First-principles data

formula	system	method	remark	principal ²⁷Al hyperfine coupling of smallest magnitude [MHz]	intermediate-magnitude principal component of A(²⁷Al) [MHz]	aluminum-27 A-tensor principal value with the largest magnitude [MHz]
AlN (aluminum nitride)	As replacing Al (AsAl), charge +1, spin 1/2, about Cs symmetry, nucleus: Al with 4 N at 1.88 to 1.90 Å, 8.01 Å from the atom with the most spin, mean of 2 alike	HSE06 hybrid DFT	this charge is never the stable one; rough, as it's sensitive to the k-mesh; the isotropic part lacks core polarization	5.51	5.52	6.36